Simulation summary

Q: What does r2SCAN+D4 give for ZnSiN$_{2}$ in R3m ((0001) plane strained biaxially by -0.75%)?
A: The hole mass (harmonic mean over directions) is 0.705 m_e, the energy relative to the unstrained cell is 1.759 meV/atom and the mean in-plane stress, positive in tension is -3.407 GPa.